fluorine-covered rutile SnO2(110) carrying 4.7 terminally bound and 4.7 bridge-bonded F per nm², onto which 0.8 HF per nm² have been adsorbed (cell area 1.29 nm²) was studied in r²SCAN+rVV10 (remark: sensitive to the slab's thickness), where its average Bader charge on added H atoms coordinated to 1 F equals 0.75 e and its mean H-F bond length for added hydrogen bonded to 1 F equals 0.939 Å.
Within r²SCAN+rVV10, pristine a-HfO2 after substitution of S for 2.5 O/nm² (cell area 1.20 nm²) (remark: a rebuilt layer, which a real surface needn't reach; one patch of a glass that a learned potential made) is found to have an average Bader charge on added S atoms coordinated to 3 Hf of -1.23 e and a mean S-Hf bond length for added sulfur bonded to 3 Hf of 2.637 Å.
the originally bare (0001) face of alpha-Al2O3 after uptake of 10.2 HF molecules per square nanometer (cell area 1.37 nm²) was studied in r²SCAN+rVV10 (remark: a rebuilt layer, which a real surface needn't reach), where its average Bader charge on added H atoms coordinated to 1 O equals 0.64 e and its mean H-O bond length for added hydrogen bonded to 1 O equals 0.975 Å.
Within r²SCAN+rVV10, initially clean Ru(0001) after adsorption of 15.9 N atoms per nm² (cell area 0.76 nm²) (remark: a rebuilt layer, which a real surface needn't reach) is found to have an average Bader charge on added N atoms coordinated to 3 Ru of -0.87 e and a mean N-Ru bond length for added nitrogen bonded to 3 Ru of 1.917 Å.
Within r²SCAN+rVV10, (100)-(2×1) Si0.5Ge0.5 with a single H on each dimer atom, after trading 0.8 H per nm² for Br (cell area 1.23 nm²) (remark: one random arrangement of the alloy) is found to have an average Bader charge on added Br atoms coordinated to 1 Si of -0.70 e and a mean Br-Si bond length for added bromine bonded to 1 Si of 2.253 Å.
hydroxylated bixbyite In2O3(111), with 3.4 bridging OH per nm², after adsorbing 0.6 HCl per nm² (1.78 nm² cell) was studied in r²SCAN+rVV10 (remark: a rebuilt layer, which a real surface needn't reach), where its average Bader charge on added H atoms coordinated to 1 O equals 0.65 e and its mean H-O bond length for added hydrogen bonded to 1 O equals 1.027 Å.
Within r²SCAN+rVV10, NH2/NH3-terminated AlN(0001) (3:1, one ligand on every top Al) after HF adsorption at 4.0 nm⁻² (cell area 1.00 nm²) (remark: the polar slab has an unscreened field) is found to have an average Bader charge on added H atoms coordinated to 1 N of 0.39 e and a mean H-N bond length for added hydrogen bonded to 1 N of 1.023 Å.
Si(111), with one H on each top Si atom, after adsorbing 1.7 HCl per nm² (1.15 nm² cell) was studied in r²SCAN+rVV10 (remark: a rebuilt layer, which a real surface needn't reach), where its average Bader charge on added H atoms coordinated to 1 Si equals -0.67 e and its mean H-Si bond length for added hydrogen bonded to 1 Si equals 1.489 Å.
Within r²SCAN+rVV10, a rearranged form of bare β-Si3N4(0001), after replacing 2 N by 3 O at 2.0 places per nm² (1.50 nm² cell) (remark: a rebuilt layer, which a real surface needn't reach) is found to have an average Bader charge on added O atoms coordinated to 2 Si of -1.67 e and a mean O-Si bond length for added oxygen bonded to 2 Si of 1.648 Å.
initially clean Cu(111) after adsorption of 4.6 O atoms per nm² (cell area 0.66 nm²) was studied in r²SCAN+rVV10, where its ⟨Q_Bader⟩ for added O bound to 3 Cu at an fcc site equals -0.98 e and its mean O–Cu bond distance for O adsorbed in an fcc hollow and coordinated to 3 Cu equals 1.856 Å.
Within r²SCAN+rVV10, initially clean Al(110) after adsorption of 8.9 O atoms per nm² (cell area 0.90 nm²) (remark: a rebuilt layer, which a real surface needn't reach) is found to have a mean QTAIM charge of added oxygen bonded to 3 neighbouring Al, with at least one such neighbour more than 0.6 Å above it of -1.77 e and a mean oxygen–aluminum bond length for added oxygen that is 3-fold coordinated by aluminum and sits over 0.6 Å below at least one of those atoms of 1.816 Å.
Within r²SCAN+rVV10, HBr-covered rutile TiO2(110) (7.8 HBr/nm², initially bare) (cell area 1.15 nm²) (remark: sensitive to the slab's thickness) is found to have an average Bader charge on added Br atoms coordinated to 1 Ti of -0.48 e and a mean Br-Ti bond length for added bromine bonded to 1 Ti of 2.407 Å.
Within r²SCAN+rVV10, initially clean Ir(100) after adsorption of 0.9 H atoms per nm² (cell area 1.18 nm²) is found to have an average Bader charge on added H atoms coordinated to 2 Ir of -0.15 e and a mean H-Ir bond length for added hydrogen bonded to 2 Ir of 1.792 Å.
Within r²SCAN+rVV10, initially bare m-ZrO2(-111) after substitution of 10.5 O/nm² by 2 F per O removed (cell area 1.33 nm²) (remark: a rebuilt layer, which a real surface needn't reach) is found to have an average Bader charge on added F atoms coordinated to 2 Zr of -0.74 e and a mean F-Zr bond length for added fluorine bonded to 2 Zr of 2.130 Å.
initially clean Mo(110) after adsorption of 10.7 N atoms per nm² (cell area 0.84 nm²) was studied in r²SCAN+rVV10 (remark: a rebuilt layer, which a real surface needn't reach), where its average Bader charge on added N atoms coordinated to 3 Mo equals -1.26 e and its mean N-Mo bond length for added nitrogen bonded to 3 Mo equals 1.964 Å.
Within r²SCAN+rVV10, initially bare Ni(111), after adsorbing 28.9 H per nm² (0.62 nm² cell) is found to have a mean Bader charge (added H bonded to 3 Ni, in an hcp hollow) of -0.22 e and a mean H-Ni bond length (added H bonded to 3 Ni, in an hcp hollow) of 1.662 Å.